First-principles data

Q: What does N12 give for U2Ir2Sn (P4/mbm) (remark: doubtful: it includes the strain energy of another functional's geometry)?
A: The ΔEf is -0.6 eV atom⁻¹.